Ta5AlSi2 (I4/mcm), Ge substituting for Si, 25% Ge | LDA+SOC | density of states N(E) averaged over approximately EF ± 0.4 eV 0.280 states/eV per atom